formula	space group	case	method	remark	largest principal value of the r2SCAN+U BTE lattice thermal conductivity tensor at 600 K [W/m-K]	average lattice thermal conductivity of the isotopically pure crystal at 600 K (BTE, r2SCAN+U) [W/m-K]	a-axis lattice thermal conductivity κ_lat at 600 K (r2SCAN+U, phonon BTE) [W/m-K]	b-axis κL at 600 K from the phonon BTE with r2SCAN+U [W/m-K]	c-axis lattice thermal conductivity at 600 K from the Boltzmann transport equation with r2SCAN+U [W/m-K]
BaCr₃(P₂O₇)₂	P2₁/c, monoclinic	temperature: 600	r2SCAN+U	without scattering by spins	1.27	1.07	1.19	0.81	1.15